Task: estimate the DFT-PBEsol result for NiVO4 (C2/m) (remark: doubtful).
Answer: compression modulus 168 GPa